First-principles data

amorphous ternary oxide containing indium and zinc in a mole ratio of 1 to 5, Zn atom (bonded to 5 O; 2.56 Å from the defect) at interstitial H (charge +1; as a hydroxyl; nearest metals Zn at 2.2 Å, Zn at 2.4 Å, Zn at 2.5 Å, Zn at 2.6 Å and Zn at 3.0 Å) / DFT (r2SCAN) (remark: not checked against measurements; a learned potential made the glass; includes a lasting rearrangement of the glass; without the cell's charged background, about 0.2 eV higher per unit of positive charge; with the core hole its sign may differ) / Zn 1s XPS binding energy shift (initial-state approximation) referenced to the mean of all Zn sites in the defect-free film: -0.07 eV / initial-state contribution to the Zn 1s binding energy shift, referenced to the same atom with no defect present: 0.02 eV